DFT results

(11-20)-oriented Bi2CaO6 surface (space group P-31m), film thickness 11.1 Å by r²SCAN => surface energy γ 1.1 J/m^2
K2HgTe2 (space group Ibam), Bi substituting for Te, 1 in 12 by HSE => energy of substitution 1.9 eV
Nb3Ni2 (space group I4/mmm), neutral Nb monovacancy (14-fold site), simulation box of 25 atoms by r²SCAN => average nearest-neighbor outward relaxation at the defect site -0.022 Å, maximum change in position of a host atom 0.088 Å
AsC2Hf4In (space group P-6m2), neutral C on the As site, simulation box of 32 atoms by HSE => near-Fermi-level density of states (DOS, window half-width ≈ 0.4 eV) 0.320 states/eV per atom
Pb5Sn3Te8 (space group Cmmm), Na dopant on a Pb site (site 3 of 3), 1 in every 10 substituted by N12 (remark: doubtful: the cells may differ in a second way, such as a distortion that only some of them made, so their differences needn't come from the stated change) => energy of substitution -0.6 eV
Co4Hf3Si4 (space group Immm) by GGA-PBEsol => near-Fermi-level density of states (DOS, window half-width ≈ 0.4 eV) 0.647 states/eV per atom
(001)-oriented C3MoTi2 surface (space group Pnma), film thickness 13.7 Å by HSEsol => near-Fermi-level density of states (DOS, window half-width ≈ 0.2 eV) 0.267 states/eV per atom
ordered Cs0.5Na0.5Mg0.75Cd0.25Sb (space group Cm) by r²SCAN => harmonic average of the effective mass of holes over crystal directions 0.670 m₀, ΔH_mix relative to CsNaCd2Sb2 (P-3m1) and CsNaMg2Sb2 (P-3m1) 1.738 meV per atom
C3N2H4I (space group C2/m), sheet, 1 layer by LDA => ionization energy 5.7 eV
Nb7Ir6 (space group R-3m), (10-11) surface, 4.5 Å film by HSE => near-Fermi-level density of states (DOS, window half-width ≈ 0.2 eV) 0.912 states/eV per atom
Al5AuNi2 (space group P2) by LDA => near-Fermi-level density of states (DOS, window half-width ≈ 0.4 eV) 0.317 states/eV per atom
(001)-oriented HfIn2O5 surface (space group Cmcm), film thickness 5.4 Å by GW (G0W0@PBEsol) => theoretical E_gap 3.5 eV
Al4InSr2Zn3 (space group C222), Li dopant on a Zn site (4-fold site), 1 in every 9 substituted by HSE => near-Fermi-level density of states (DOS, window half-width ≈ 0.4 eV) 0.281 states/eV per atom
Mn2NiO8, Ru dopant on a Mn site in a sheet, 1 in every 6 substituted by r²SCAN => theoretical largest eigenvalue gap in the neighborhood of the Fermi level 1.040 eV, theoretical HOMO-LUMO gap 0.000 eV
CrGaV6 (space group Pm-3) by r²SCAN => near-Fermi-level density of states (DOS, window half-width ≈ 0.4 eV) 1.023 states/eV per atom
AgCu8NiPt2 (space group P2/m) by GGA-PBEsol => near-Fermi-level density of states (DOS, window half-width ≈ 0.4 eV) 0.585 states/eV per atom